Simulation summary

According to DFT-r2SCAN, Pt$_2$ScSi$_2$(100) surface (No. 129) (9.7 Å thin film) has an E$_{vac}$ − E$_F$ of 4.55 eV. According to DFT-HSE06, Ni$_2$SnY$_2$(010) surface (No. 71) (8.3 Å thin film) has an E$_{vac}$ − E$_F$ of 3.66 eV. According to HSE12s, AlTi$_2$(10$\bar{1}$0) surface (No. 194) (15.6 Å thin film) has an E$_{vac}$ − E$_F$ of 4.00 eV. According to DFT-HSE06, the (10-10) surface of TaWCo4 (P63mc) (8.1 Å film) has an E$_{vac}$ − E$_F$ of 4.42 eV. According to HISS, a (110) film of Zr3NbPd2 (about 10 Å thick ({110} on the underlying cubic axes), with Pt for the outermost Pd) has an E$_{vac}$ − E$_F$ of 4.04 eV. At the r2SCAN+SOC level, AsSc$_3$Te$_2$(010) surface (No. 15) (18.0 Å thin film) shows an E$_{vac}$ − E$_F$ of 3.37 eV. At the DFT-HSE06 level, the (110) surface of Li2PtAl (F-43m) (8.5 Å film) shows an E$_{vac}$ − E$_F$ of 3.91 eV. According to r2SCAN+D3(BJ), a sheet of Nb3S4 (P-3m1) (1 layer) has an E$_{vac}$ − E$_F$ of 5.83 eV. At the DFT-HSE06 level, Al$_3$Ca$_3$IrSi$_2$(10$\bar{1}$0) surface (No. 189) (11.8 Å thin film) shows an E$_{vac}$ − E$_F$ of 2.93 eV. According to r2SCAN+rVV10, the (10-11) surface of VMo6 (R-3m) (11.2 Å film) has an E$_{vac}$ − E$_F$ of 4.02 eV. At the vdW-DF2 level, Ge$_2$La$_3$Pt$_4$(010) surface (No. 12) (8.6 Å thin film) shows an E$_{vac}$ − E$_F$ of 4.07 eV. At the HISS level, Co$_3$FeGa$_2$(101) surface (No. 123) (5.4 Å thin film) shows an E$_{vac}$ − E$_F$ of 4.24 eV. As measured, YSi2 (phase not stated) has a work function of 3.26 eV. According to r2SCAN+SOC, tetragonal yttrium disilicide(110) surface (11.1 Å thin film) has an E$_{vac}$ − E$_F$ of 3.89 eV. At the DFT-PBEsol level, InNbTi$_2$(001) surface (No. 63) (7.1 Å thin film) shows an E$_{vac}$ − E$_F$ of 4.35 eV. At the DFT-HSE06 level, the (10-10) surface of Hf3Pt2NiAl3 (P-62m) (6.1 Å film) shows an E$_{vac}$ − E$_F$ of 4.06 eV. According to HISS, Ge$_2$IrTi$_2$(001) surface (No. 12) (8.4 Å thin film) has an E$_{vac}$ − E$_F$ of 4.04 eV. According to DFT-HSE06, Au$_3$Ge$_2$(100) surface (No. 2) (9.8 Å thin film) has an E$_{vac}$ − E$_F$ of 4.62 eV. At the DFT-PBEsol level, AuC$_2$CuV$_4$(11$\bar{2}$0) surface (No. 187) (5.8 Å thin film) shows an E$_{vac}$ − E$_F$ of 4.12 eV. At the r2SCAN+SOC level, Ge$_2$SnTe$_4$(110) surface (No. 12) (11.6 Å thin film) shows an E$_{vac}$ − E$_F$ of 4.83 eV. According to DFT-HSE06, Ag$_2$Pd(001) surface (No. 62) (9.1 Å thin film) has an E$_{vac}$ − E$_F$ of 4.39 eV. According to DFT-PBEsol, Mg$_5$Zn(10$\bar{1}$0) surface (No. 155) (7.7 Å thin film) has an E$_{vac}$ − E$_F$ of 3.67 eV. At the HISS level, the (110) surface of MgCo5Ga4 (P4/mmm) (8.1 Å film) (remark: doubtful) shows an E$_{vac}$ − E$_F$ of 4.16 eV. According to DFT-PBEsol, FePt$_4$Zn(110) surface (No. 123) (5.8 Å thin film) has an E$_{vac}$ − E$_F$ of 5.32 eV. At the DFT-HSE06 level, a (001) film of RhPtPd4 (about 13 Å thick (on the ordered crystal's own axes)) shows an E$_{vac}$ − E$_F$ of 4.87 eV.